At the DFT (PBEsol) level, Co2NiCu2 [R3m] (-1.5% biaxial strain in the (0001) plane, other dimensions held) shows a N(E) within ~0.2 eV of E$_{F}$ of 0.740 states/eV per atom, a spin polarization P close to the Fermi level of -52.96 %, a max. atomic spin moment m$_{s}$ of 1.583 μ_B, an energy difference ΔE with respect to the unstrained lattice of 8.352 meV atom⁻¹ and an average in-plane normal stress (+ tensile, − compressive) of -8.528 GPa.